r²SCAN+rVV10 run on cubic ScAl3(100)/tetragonal MoSi2(001) interface finished: W_sep = 2.73 J/m^2, shortest nearest-neighbor distance across the interface = 2.48 Å, work function difference (film minus the substrate) = -0.871 eV
r²SCAN+rVV10 run on face-centered cubic Pt(110)/orthorhombic LaFeO3(100) interface (remark: this method failed a lab check: work of separation) finished: W_sep = 1.98 J/m^2
r²SCAN+rVV10 run on Pna21 BiInO3(110) on Pm-3m BaSnO3(100) finished: W_sep = 1.30 J/m^2, shortest nearest-neighbor distance across the interface = 2.00 Å, interface dipole potential step ΔV = 0.264 eV
r²SCAN+rVV10 with HSE06 band edges run on orthorhombic SrCO3(001)/anosovite-type Ta3N5(001) heterostructure finished: hole barrier from the film into the substrate = -2.60 eV, electron barrier from the substrate into the film = 1.56 eV
r²SCAN+rVV10 run on hexagonal Hf5Ge3(10-10)/B3 BeTe(110) interface finished: shortest nearest-neighbor distance across the interface = 2.41 Å, interface dipole potential step ΔV = -0.255 eV
r²SCAN+rVV10 run on Im-3m Ta(110) on F-43m InP(110) (remark: this method failed a lab check: work of separation) finished: W_sep = 2.89 J/m^2
HSE06 with spin–orbit coupling run on GaN/In0.0625Al0.25Ga0.6875N heterojunction, coherently strained to (10−10)-oriented GaN (remark: this method failed a lab check: barrier for holes) finished: hole barrier from the first layer into the second layer = 0.140 eV
r²SCAN+rVV10 with HSE06 band edges run on tetragonal ZnSnAs2(110)/cubic BaSnO3(110) heterostructure finished: hole barrier from the film into the substrate = 3.20 eV, electron barrier from the substrate into the film = 1.25 eV
r²SCAN+rVV10 run on hexagonal WN(10-10)/rhombohedral CdCN2(01-12) interface (remark: this method failed a lab check: work of separation) finished: W_sep = 0.704 J/m^2
DFT-r2SCAN run on film of Na on InGaAs2(110) finished: interface energy E_int = -0.719 J/m^2
r²SCAN+rVV10 run on F-43m CdSe(110) on R-3m TlSbTe2(10-14) finished: W_sep = 0.507 J/m^2, shortest nearest-neighbor distance across the interface = 2.91 Å, interface dipole potential step ΔV = 0.577 eV
r²SCAN+rVV10 with HSE06 band edges run on cubic MgAg(100)/tetragonal Cu2WS4(001) stack (remark: this method failed a lab check: a barrier's change between two metals on one substrate) finished: n-SBH = 0.490 eV, p-SBH = 1.81 eV
r²SCAN+rVV10 run on 3C-Ag(110)/cubic Sc4C3(110) interface (remark: this method failed a lab check: work of separation) finished: W_sep = 2.18 J/m^2
r²SCAN+rVV10 with HSE06 band edges run on hexagonal CuScO2(11-20)/cubic ZnSe(100) heterostructure finished: hole barrier from the film into the substrate = -0.401 eV, electron barrier from the substrate into the film = 0.909 eV
r²SCAN+rVV10 run on Cu(100)/PtTe2 monolayer junction finished: unrelaxed work of separation W_sep = 1.34 J/m^2, equilibrium interlayer distance deq = 2.35 Å, WF of the contact = 4.68 eV, vacuum level change (sheet-covered minus bare surface) = -0.0505 eV
r²SCAN+rVV10 run on chalcopyrite CuBS2(110)/hexagonal MoSe2(0001) interface, lattice match 2 finished: W_sep = 0.285 J/m^2, shortest nearest-neighbor distance across the interface = 3.33 Å, interface dipole potential step ΔV = -0.0849 eV
DFT-r2SCAN run on cubic HfZn5 (space group F-43m) finished: mass per unit volume = 9.05 g/cm³, energy relative to competing phases = 209 meV atom⁻¹, crystal binding energy relative to isolated atoms = 2.27 eV/atom, N(EF) = 0.38 per eV per atom
r²SCAN+rVV10 run on cubic TiIr3(110)/cubic GaAs(110) interface (remark: this method failed a lab check: work of separation) finished: W_sep = 3.35 J/m^2
r²SCAN+rVV10 run on monoclinic BaBiO3(111)/chalcopyrite AgAlTe2(110) interface finished: W_sep = 1.35 J/m^2, shortest nearest-neighbor distance across the interface = 1.69 Å, interface dipole potential step ΔV = -0.603 eV
r²SCAN+rVV10 run on tetragonal Sn(110)/cubic La2Hf2O7(110) interface (remark: this method failed a lab check: work of separation) finished: W_sep = 0.688 J/m^2
r²SCAN+rVV10 run on m-LaVO4(010)/orthorhombic InI(111) interface finished: W_sep = 0.565 J/m^2, shortest nearest-neighbor distance across the interface = 2.39 Å, interface dipole potential step ΔV = -0.421 eV
HSE06 with spin–orbit coupling run on InAs/In0.8125Ga0.1875As0.5P0.5 on InP(001) finished: electron barrier from the first layer into the second layer = 0.294 eV, hole barrier from the first layer into the second layer = 0.326 eV, calculated Eg(first layer) = 0.319 eV, calculated Eg(second layer) = 0.938 eV
r²SCAN+rVV10 with HSE06 band edges run on P4mm BaTiO3(110) on R-3m B(11-20) finished: hole barrier from the film into the substrate = -3.92 eV, electron barrier from the substrate into the film = -2.69 eV
r²SCAN+rVV10 run on orthorhombic CuSe2(101)/chalcopyrite CuAlTe2(110) interface (remark: this method failed a lab check: work of separation) finished: W_sep = 0.442 J/m^2
r²SCAN+rVV10 run on Al2O3(100) (β-gallia structure)/Ni(001) interface finished: interlayer distance at the interface = 2.16 Å
r²SCAN+rVV10 with HSE06 band edges run on face-centered cubic Au(111)/orthorhombic TiP2S6(100) stack (remark: this method failed a lab check: a barrier's change between two metals on one substrate) finished: n-SBH = 0.518 eV, p-SBH = 1.81 eV
r²SCAN+rVV10 run on body-centered cubic Li(110)/CaCu5-type ThIr5(10-10) interface, lattice match 4 finished: W_sep = 2.83 J/m^2, shortest nearest-neighbor distance across the interface = 2.49 Å, work function difference (film minus the substrate) = -2.35 eV
r²SCAN+rVV10 run on face-centered cubic Pt(100)/hexagonal YCuO2(11-22) interface (remark: this method failed a lab check: work of separation) finished: W_sep = 1.85 J/m^2
r²SCAN+rVV10 run on cubic Ge(100)/cubic LaP(100) interface finished: W_sep = 1.21 J/m^2, shortest nearest-neighbor distance across the interface = 2.39 Å, interface dipole potential step ΔV = 1.16 eV
r²SCAN+rVV10 run on TiTaSi (space group Fddd) finished: r2SCAN+rVV10 work of adhesion Wad with Cu(111) = 4.02 J/m^2, wetting ratio Wad/2γ with Cu(111) (r²SCAN+rVV10) = 1.078
r²SCAN+rVV10 run on hexagonal Ru(0001)/hexagonal Ti2GaC(0001) interface finished: W_sep = 5.59 J/m^2, shortest nearest-neighbor distance across the interface = 2.49 Å, work function difference (film minus the substrate) = 0.364 eV
DFT-r2SCAN run on TaNi2Al5 (space group I4/mmm) finished: B0 = 154 GPa